Computed values

We ran rev-vdW-DF2 on CH3CHI adsorbed on Ru(0001) and found that its net Bader charge on the adsorbate is 0.05 e, its work function change on adsorption (one adsorbate per 1.02 nm²) is -0.98 eV and its highest harmonic wavenumber of the adsorbate is 3127 cm-1.